Computed values

gaseous Mo(CO)⁺, cation of: carbonylmolybdenum / ωB97M-V//ωB97X-D3(BJ) / ground-state spin multiplicity (2S + 1) 6
Mo(CO)2 adsorbed on the Mo(111) surface / rev-vdW-DF2 / Bader charge on the adsorbate (net) -1.80 e / ΔΦ_ads at an area of 1.2 nm² per adsorbate 0.14 eV / maximum harmonic vibrational wavenumber of the adsorbate 1336 cm-1
low-density amorphous InGaZnO4 (4.75 g/cm³), 12 O atoms (those within 4 Å of the defect) at an O vacancy holding two H (charge 0; as two H on metals; the missing O was bonded to 1 In, 1 Ga and 1 Zn; nearest metals Ga at 2.0 Å, Zn at 2.2 Å, In at 2.2 Å, Ga at 3.0 Å and Zn at 3.7 Å) / DFT (r2SCAN) (remark: not checked against measurements; a learned potential made the glass) / mean initial-state O 1s core-level shift (CLS) in binding energy vs. the same atoms without the defect -0.01 eV
the aqueous cleavage of the Si-N bond of SiF3-NHSiH3 (a cluster model of silicon nitride) by H3PO4, 3 further explicit waters, etchant at 1 mol/L, associative path / r2SCAN-D4/SMD//B3LYP-D4 (remark: this method missed its lab check) / ΔG of the reactant complex vs. separated reactants (25 °C) 19.0 kJ mol⁻¹ / activation free energy from the separated reactants to the first transition state (Si–O bond formation) at 25 °C 25.7 kJ mol⁻¹ / ΔG(INT1, adduct) at 25 °C relative to separated reactants 3.7 kJ mol⁻¹ / G_rel of the 2nd TS (H transfer, 25 °C, reference: reactants at infinite separation) 9.5 kJ mol⁻¹ / second-intermediate free energy referenced to the free reactants (adduct, 25 °C) -18.4 kJ mol⁻¹ / TS3 free energy referenced to the free reactants (Si-O bond making, 25 °C) 5.3 kJ mol⁻¹